First-principles data

| Compound | Space group | lab value | Method | Remark | Result |
|---|---|---|---|---|---|
| Na₄Ti₄SnO₁₂ | P3 | - | r²SCAN | - | volume per atom 11.4 Å^3/atom |
| PtAg₃ | Pm3̄m | - | PBEsol | - | electron-phonon-coupling-weighted log-average phonon energy 11.8 meV; twice the first moment of the Eliashberg function α²F(ω) 30 meV² |
| Th₃AlSi₃H₂ | P6̄2m | - | r²SCAN | - | volume per atom 20.3 Å^3/atom |
| CaIr₂Si₂ | I4/mmm | - | linear response in r2SCAN | - | λ 0.21 |
| PtO2 | Fd-3m | - | HSE06 | - | calculated minimum vertical gap between the valence and conduction bands 3.54 eV |
| GePBr7 | R3m | - | the Bethe-Salpeter equation (on r2SCAN's bands) | - | BSE binding energy of the lowest singlet exciton 0.834 eV; energy of the first bright exciton relative to the lowest singlet exciton 345 meV; total oscillator strength of the first bright excitonic transition 0.12 per nm³; singlet–triplet energy gap ΔEST 452.3 meV |
| LiPd₂H₂ | I4/mmm | - | r2SCAN with the coupling to phonons | - | r2SCAN Sommerfeld coefficient 3.17 mJ/(mol K²) |
| L12 YPt₃ | Pm3̄m | - | r²SCAN | - | average C_abs/V of a small sphere in water (λ = 700–1350 nm) 5.5 μm² per μm³; average C_abs/V of a small sphere in water (λ = 400–700 nm) 8.3 μm² per μm³ |
| orthorhombic perovskite sodium antimonate | - | NaSbO3 (ilmenite, R-3): band gap = 3.6 eV | HSE06 | - | calculated band-gap energy 3.03 eV |
| SrPdSb | P6̄m2 | - | PBEsol | - | electron-phonon resistivity at 300 K 22.4 μΩ cm |
| chalcopyrite magnesium silicon arsenide | - | - | r2SCAN+rVV10 | - | net magnetization 0.00 μB/atom |
| Li₂GeI₄ | Imma | - | r²SCAN | - | net magnetization 0.00 μB/atom |
| marcasite-type ruthenium diantimonide | - | - | r²SCAN | - | net magnetization 0.00 μB/atom |
| NaBiMgO₄ | Imma | - | HSE06 | - | calculated band-gap energy 2.49 eV |
| Ge₃TeI₂Br₂ | C2 | - | r2SCAN with spin-orbit coupling | - | r²SCAN band gap including spin–orbit coupling 1.45 eV |
| Ba₃SnS₄ | R3m | - | HSE06 | - | calculated band-gap energy 2.05 eV |
| VCr₂C₂ | Cmcm | - | r²SCAN | - | ρ 6.24 g/cc; electronic density of states at the Fermi level N(EF) 0.55 per eV per atom |
| CaHf₂SeS₃ | Pm | - | r²SCAN | - | average interband ε2 from 800 to 2500 nm 2.1; average C_abs/V of a small sphere in water (λ = 700–1350 nm) 22.5 μm² per μm³; average C_abs/V of a small sphere in water (λ = 400–700 nm) 9.8 μm² per μm³ |
| Na₄Ti₃OsO₁₂ | P2₁/c | - | r²SCAN | - | net magnetization 0.00 μB/atom |
| Li₂Ti₃Bi₄ | P6₃/mcm | - | r2SCAN+rVV10 | the magnetic order is undecided | maximum on-site magnetic moment 0.97 μ_B; μ0M 0.18 T; spin polarization ratio at the Fermi energy (absolute value) 39 %; energy gain of the FM state over the most stable alternative spin configuration 0.2 meV per magnetic atom |
| Ga₅Sn₂As₇I₂ | Imm2 | - | r2SCAN+rVV10 | - | effective hole mass mh* along the direction of largest mass 5.35 m₀; energy separation between the highest and second-highest valence bands at the VBM k-point 0.08 eV; closest approach in energy of the next band to the lowest conduction band in the vicinity of the CBM 0.41 eV; smallest separation ΔE_min to the next band for near-edge hole states 0.01 eV; average in-plane me* 0.12 m₀ |
| CdZn(SCN)4 | P-1 | - | r²SCAN | without LO-TO splitting | highest optical phonon frequency at Γ 2170 1/cm |
| ordered Na₀.₅Li₀.₅BaSb | Pmma | - | r2SCAN+rVV10 | - | ρ 4.57 g/cc; energy above the convex hull of competing phases 30 meV atom⁻¹; E_coh 3.21 eV/atom |
| LiSrP | Pnma | - | GW (G₀W₀@r2SCAN) | - | calculated band-gap energy 2.33 eV |